DFT results

monoclinic ZrO2, tantalum substitutional on zirconium (Ta_Zr), charge 0, spin 1/2, about C1 symmetry, nucleus: Ta with 7 O at 2.01 to 2.23 Å, part of the defect and with the most spin by DD-PBE0 on HSE06 geometries (remark: transition-metal guests' couplings missed their lab check; much of the isotropic part may be the PAW potential's error; the PAW potential made test molecules' isotropic parts too large; the orbital term is left out, and may be large; the isotropic part lacks core polarization) → A_iso(¹⁸¹Ta) -504 MHz
rutile SnO2, tantalum–zinc defect pair (Ta_Sn–Zn_Sn), charge +1, spin 1, about C1 symmetry, nucleus: Ta with 6 O at 1.86 to 2.09 Å, part of the defect, 4.9 Å from the atom with the most spin by DD-PBE0 on HSE06 geometries (remark: transition-metal guests' couplings missed their lab check; the PAW potential made test molecules' isotropic parts too large; the isotropic part lacks core polarization) → A_iso(¹⁸¹Ta) -0.21 MHz